Simulation summary

At the ωB97X-D3(BJ) level, gaseous ZrCpMe2 (name: (cyclopentadienyl)dimethylzirconium) shows a Hirshfeld charge of the zirconium atom of 0.53 e, a q_Hirshfeld(Cp) of -0.04 e, a q_Hirshfeld per Me ligand of -0.24 e, a Hirshfeld spin population on the Zr atom of 0.86, a Hirshfeld α − β electron population of the cyclopentadienyl ligand of 0.11 and a sum of Hirshfeld atomic spin populations within each CH3 ligand of 0.02. According to ωB97X-D3(BJ), gaseous ZrCl(NMe2)2⁻ (singlet, anion of: chlorobis(dimethylamido)zirconium) has a Hirshfeld charge of the zirconium atom of 0.07 e, a Hirshfeld charge of the chlorine atom of -0.38 e and a sum of Hirshfeld atomic charges within each NMe2 ligand of -0.36 e. According to ωB97X-D3(BJ), gaseous ZrBr3 (name: zirconium tribromide) has a Hirshfeld charge of the zirconium atom of 0.48 e, a q_Hirshfeld per Br atom of -0.16 e, a Hirshfeld spin population on the Zr atom of 0.96 and a Hirshfeld Nα − Nβ for each Br atom of 0.01. At the ωB97X-D3(BJ) level, gaseous ZrS (name: zirconium monosulfide) (remark: a ground state's spin is unsure) shows a Hirshfeld charge of the zirconium atom of 0.37 e and a Hirshfeld charge of the sulfur atom of -0.37 e. According to ωB97X-D3(BJ), gaseous ZrHCl⁻ (doublet, anion of: chlorohydridozirconium) has a Hirshfeld charge of the zirconium atom of -0.33 e, a Hirshfeld charge of the hydrogen atom of -0.28 e, a Hirshfeld charge of the chlorine atom of -0.39 e, a Hirshfeld spin population on the Zr atom of 0.99, a Hirshfeld spin population on the H atom of 0.00 and a Hirshfeld spin population on the Cl atom of 0.01. At the ωB97X-D3(BJ) level, gaseous Zr(CF3)Cl3⁺ (doublet, rearranged, cation of: trichloro(trifluoromethyl)zirconium) shows a Hirshfeld charge of the zirconium atom of 0.81 e, a q_Hirshfeld per Cl atom of -0.06 e, a Hirshfeld spin population on the Zr atom of 0.01 and a Hirshfeld Nα − Nβ for each Cl atom of 0.00. According to ωB97X-D3(BJ), gaseous Zr(iPr)(OMe)3⁺ (doublet, cation of: isopropyltrimethoxozirconium) has a Hirshfeld charge of the zirconium atom of 0.88 e, a Hirshfeld charge on the isopropyl group of 0.46 e, a charge on each OCH3 ligand (Hirshfeld) of -0.11 e, a Hirshfeld spin population on the Zr atom of 0.15, a Hirshfeld spin population on the isopropyl ligand of 0.83 and a net Hirshfeld spin per methoxy fragment of 0. According to ωB97X-D3(BJ), gaseous Zr(NMe2)2⁺ (doublet, cation of: bis(dimethylamido)zirconium) has a Hirshfeld charge of the zirconium atom of 0.81 e, a sum of Hirshfeld atomic charges within each NMe2 ligand of 0.09 e, a Hirshfeld spin population on the Zr atom of 0.93 and an integrated Hirshfeld spin density on each dimethylamido ligand of 0.04. At the ωB97X-D3(BJ) level, gaseous ZrF2(NMe2)2 (name: bis(dimethylamido)difluorozirconium) shows a Hirshfeld charge of the zirconium atom of 0.80 e, a q_Hirshfeld per F atom of -0.30 e, a lowest Hirshfeld group charge among the N(CH3)2 ligands of -0.11 e and a maximum dimethylamido ligand charge (Hirshfeld) of -0.08 e. According to ωB97X-D3(BJ), gaseous Zr(MeCp)2⁻ (quartet, anion of: bis(methylcyclopentadienyl)zirconium) has a Hirshfeld charge of the zirconium atom of -0.02 e, a Hirshfeld charge on each methylcyclopentadienyl ligand of -0.49 e, a Hirshfeld spin population on the Zr atom of 2.05 and a Hirshfeld spin population on each methylcyclopentadienyl ligand of 0.48. At the ωB97X-D3(BJ) level, gaseous ZrF2(NMe2)⁻ (singlet, anion of: (dimethylamido)difluorozirconium) shows a Hirshfeld charge of the zirconium atom of 0.05 e, a q_Hirshfeld per F atom of -0.35 e and a Hirshfeld charge on the NMe2 ligand of -0.35 e. According to ωB97X-D3(BJ), gaseous ZrF2Cl2⁻ (doublet, anion of: dichlorodifluorozirconium) has a Hirshfeld charge of the zirconium atom of 0.43 e, a q_Hirshfeld per F atom of -0.34 e, a q_Hirshfeld per Cl atom of -0.37 e, a Hirshfeld spin population on the Zr atom of 0.87, a Hirshfeld Nα − Nβ for each F atom of 0.02 and a Hirshfeld Nα − Nβ for each Cl atom of 0.04. According to ωB97X-D3(BJ), gaseous Zr(vinyl)Cl3⁺ (doublet, cation of: trichloro(vinyl)zirconium) has a Hirshfeld charge of the zirconium atom of 0.76 e, a Hirshfeld charge on the vinyl group of 0.46 e, a q_Hirshfeld per Cl atom of -0.07 e, a Hirshfeld spin population on the Zr atom of 0.09, a Hirshfeld spin on the vinyl (C2H3) fragment of 0.88 and a Hirshfeld Nα − Nβ for each Cl atom of 0.01. According to ωB97X-D3(BJ), gaseous ZrO(OH)2⁻ (doublet, anion of: dihydroxooxozirconium) has a Hirshfeld charge of the zirconium atom of 0.24 e, a charge from Hirshfeld population analysis on the lone O bound to the central Zr of -0.60 e, a partial charge per OH ligand by Hirshfeld partitioning of -0.32 e, a Hirshfeld spin population on the Zr atom of 0.97, a net Hirshfeld spin population at the lone O ligand of the central Zr of 0.00 and a net Hirshfeld spin on each coordinated OH group of 0.01. At the ωB97X-D3(BJ) level, gaseous ZrCl3(NEt2) (name: trichloro(diethylamido)zirconium) shows a Hirshfeld charge of the zirconium atom of 0.61 e, a least positive Hirshfeld charge at a single Cl center of -0.22 e, a most positive Hirshfeld charge on a single Cl atom of -0.19 e and a Hirshfeld charge on the NEt2 ligand of 0.01 e. According to ωB97X-D3(BJ), gaseous Zr(SiCl3)Cl3⁻ (doublet, anion of: trichloro(trichlorosilyl)zirconium) has a Hirshfeld charge of the zirconium atom of 0.34 e, a Hirshfeld charge on the trichlorosilyl ligand of -0.48 e, a lowest Hirshfeld charge of any monatomic Cl ligand on the Zr centre of -0.31 e, a maximum partial charge (Hirshfeld) of any monatomic Cl ligand on the central Zr of -0.27 e, a Hirshfeld spin population on the Zr atom of 0.77 and a Hirshfeld spin population on the trichlorosilyl ligand of 0.12. At the ωB97X-D3(BJ) level, gaseous ZrH(NHMe)3⁺ (doublet, cation of: hydridotris(methylamido)zirconium) shows a Hirshfeld charge of the zirconium atom of 0.78 e, a charge from Hirshfeld population analysis on the lone H bound to the central Zr of -0.18 e, a least positive Hirshfeld charge on one methylamido ligand of 0.01 e, a most positive Hirshfeld charge on one methylamido ligand of 0.38 e, a Hirshfeld spin population on the Zr atom of -0.01 and a net Hirshfeld spin population at the lone H ligand of the central Zr of 0.00. At the ωB97X-D3(BJ) level, gaseous ZrF2(OH)⁺ (singlet, cation of: difluoro(hydroxo)zirconium) shows a Hirshfeld charge of the zirconium atom of 1.44 e, a q_Hirshfeld per F atom of -0.20 e and a q_Hirshfeld(OH) of -0.05 e.